Simulation summary

Calculations on cobalt impurity at the CSL Σ7 (21-30)[0001] symmetric tilt boundary in close-packed hexagonal ruthenium (one solute atom per 0.61 nm²) with r2SCAN (remark: only its sign was checked against measurements; the host has moments that may be an artifact) yield a Rice-Wang change in work of separation per solute atom, solute left in its as-cleaved position (negative if embrittling) of -0.17 eV and a W_sep(segregated) − W_sep(clean), as-cleaved solute position of -0.04 J m-2.
Calculations on the Zr impurity in the bcc-Mo Σ3(110) twist GB (one solute atom per 0.84 nm²) with r2SCAN (remark: only its sign was checked against measurements) yield a Rice-Wang change in work of separation per solute atom, solute at its most stable site on either fracture surface (negative if embrittling) of -1.05 eV and a solute-induced change in work of separation, with the solute at its most stable site on either fracture surface of -0.20 J m-2.
Calculations on O at the Rh(111)/TaN(0001) coincidence interface with Ta-terminated WC-type TaN (one solute atom per 1.00 nm², matched at 16:13 surface cells, rotated by 13.9°, TaN strained by 1.5% and 1.5%) with PBEsol (remark: the same calculation in r2SCAN missed its lab check; an idealized interface, with no sites tried inside the TaN; the conductor would break within itself first) yield a solute-induced change in the work of separation per solute atom in the Rice-Wang model, solute on the Rh side after fracture (negative = embrittling) of 0.09 eV.
Calculations on O segregated at the Σ5 (310)[001] symmetric tilt grain boundary in fcc Ir (one solute atom per 0.94 nm²) with PBEsol (remark: only its sign in r2SCAN was checked against measurements) yield a Rice-Wang change in work of separation per solute atom, solute at its most stable site on either fracture surface (negative if embrittling) of -3.00 eV.